- intermetallic ZrCu₂Hg [Fm3̄m]: DFT-PBEsol logarithmic average phonon frequency ω_log 10.0 meV, λep⟨(ħω)²⟩ 58 meV²
- LuPb3 [Pm-3m]: DFT-PBEsol logarithmic average phonon frequency ω_log 5.4 meV, clean-limit London penetration depth 41 nm, clean-limit coherence length 143 nm, superconducting gap variation over the Fermi surface 34 %, λep⟨(ħω)²⟩ 46 meV²
- Sc3AlO [Pm-3m]: DFT-r2SCAN logarithmic average phonon frequency ω_log 25.2 meV, λL (clean limit, r2SCAN) 63 nm, clean-limit coherence length (r2SCAN) 684 nm, λep⟨(ħω)²⟩ with the r²SCAN functional 368 meV²
- calcium beryllium silicide CaBeSi [P6₃/mmc]: DFT-PBEsol logarithmic average phonon frequency ω_log 23.6 meV, λep⟨(ħω)²⟩ 224 meV²